Computed values

## Al2 Cd2 O5 [R3m]
SCAN+rVV10 results
electron band mass: 0.26 m_0

## H1 Mg2 P1 [R3̄m]
r2SCAN results
electron band mass: 0.42 m_0

## Cu3 Nb1 Se1 Te3 [R3m]
MS2 results
electron band mass: 1.00 m_0

## ordered Mg₀.₂Cd₀.₂Zn₀.₆Se [Imm2]
PBEsol+U results
electron band mass: 0.11 m_0

## ordered WSe₀.₅S₀.₅Te [Pm]
optPBE-vdW results
remark: doubtful
electron band mass: 0.69 m_0

## Bi1 F3 Fr2 H3 Rb1 [Fmm2]
r2SCAN results
electron band mass: 1.01 m_0

## NaTlI2 [R3m]
LDA results
remark: doubtful
electron band mass: 0.49 m_0

## C1 Ca2 F2 N2 [P3̄m1]
PBEsol results
electron band mass: 0.65 m_0

## ordered CdS₀.₂₅Se₀.₂₅Te₀.₅ [I4̄2m]
HSE06 results
electron band mass: 0.11 m_0

## Ba5TeSe4 [Immm]
r2SCAN results
remark: doubtful
electron band mass: 0.42 m_0

## Cu2 S4 Si1 Sr1 [I4̄2m]
PBEsol results
remark: doubtful
electron band mass: 0.50 m_0

## As1 I1 Ra2 [R3̄m]
PBEsol results
electron band mass: 0.44 m_0

## LiLa2C3O9F [P-6m2]
PBEsol results
remark: doubtful: two programs disagree under PBEsol
electron band mass: 1.60 m_0

## ordered AlSiTe₀.₅S₀.₅ [P2/m]
r2SCAN+rVV10 results
remark: doubtful
electron band mass: 0.41 m_0

## ordered Mg₀.₂₅Zn₀.₇₅Se₀.₅Te₀.₅ [Cm]
LDA results
electron band mass: 0.12 m_0

## LiBaAlSb2 [I-4m2]
SOGGA11 results
electron band mass: 0.31 m_0

## Ba2CN2BrI [Cm]
SCAN results
electron band mass: 0.46 m_0

## Be2 F6 Mg1 [P3̄1m]
LDA results
electron band mass: 0.59 m_0

## Ca3 O8 Zn5 [P3m1]
r2SCAN results
electron band mass: 0.31 m_0

## Cd1 H6 Pt1 [R3̄]
mBEEF results
electron band mass: 0.30 m_0

## Cs3KAg2Sb2 [Pm]
PBEsol results
remark: doubtful
electron band mass: 0.43 m_0

## Ge1 Hf2 O8 Pb1 [Cmm2]
PBEsol results
electron band mass: 0.33 m_0

## Al1 K1 Se2 [I4̄2d]
PBEsol results
electron band mass: 0.25 m_0

## ordered AuBr₀.₅I₀.₅ [P4₂cm]
HSE06+D3(BJ) results
remark: doubtful: it relaxed to a cell whose proportions differ from the given one's by over 8%
electron band mass: 0.46 m_0